DFT results

1. trigonal LiV₂O₂F in P3̄m1: r2SCAN+U compression modulus 97 GPa
2. WZ AlAs: r2SCANh calculated band gap 2.59 eV [experimental value: AlAs (F-43m): band gap = 2.16 eV (approximate)]